DFT results

Formula, Space group, System, Theory, Remark, Electron affinity [eV]
Hf3ZrS8 (hafnium zirconium sulfide), -, sheet, HSE06, -, 5.0
BiLaO2Se, P21/m, "(110)-oriented surface, d_slab = 10.3 Å", HSE06, -, 2.7
CdSnHg2Se4 (cadmium tin mercury selenide), Pmn21, "(010)-oriented surface, d_slab = 15.0 Å", N12, -, 3.5
AlGaNSb, Cc, "(010)-oriented surface, d_slab = 7.5 Å", optB88-vdW, -, 4.0
Ga2SSe, R3m, "sheet, 3-layer-thick film", LDA, doubtful, 4.0
sodium chromate(VI) (Na2CrO4), I-42m, "(100)-oriented surface, d_slab = 8.3 Å", r2SCAN, -, 4.2
TiIrO4 (titanium iridium oxide), I41md, "(110)-oriented surface, d_slab = 9.3 Å", r2SCAN+rVV10, -, 6.6
Pb3Sn2S2Se3, R3m, "(11-20) surface, 8.4 Å film", MS0, "doubtful: the cells may differ in a second way, such as a distortion that only some of them made, so their differences needn't come from the stated change", 3.4
wolframite-type NiMoO4, P2/c, "(001) surface, 9.7 Å film", BEEF-vdW, not the ground state, 6.3
CsRbTlSb (cesium rubidium thallium antimonide), Imm2, "(010)-oriented surface, d_slab = 12.4 Å", PBEsol, -, 1.7
CdHg3ZnTe5 (cadmium mercury zinc telluride), R3m, "(11-20)-oriented surface, d_slab = 4.5 Å", PBEsol, -, 3.6
Ga3InP3Sb, P3m1, "(11-20)-oriented surface, d_slab = 8.1 Å", PBEsol, -, 3.9